Formula & System & Method & Remark & Height difference h between the uppermost and lowermost atomic planes [Å] & z of the middle anion minus the mean metal z [Å] & Vertical electric polarisation P_2D (upwards taken as positive) [pC/m] & Electric potential of the vacuum above relative to the vacuum below [V] \\
\hline
α-In$_2$Se$_3$-type Ga$_2$Se$_2$Te QL, atomic order Se-Ga-Te-Ga-Se (bottom first) & optimized from a polar initial structure, lower metal tetrahedrally and upper metal octahedrally coordinated & DFT-r2SCAN & not checked against measurements; rough, as the gap is nearly or fully closed; the polar form is unstable; another form is lower than the polar one & 6.63 & 0.382 & -9.52 & -1.075 \\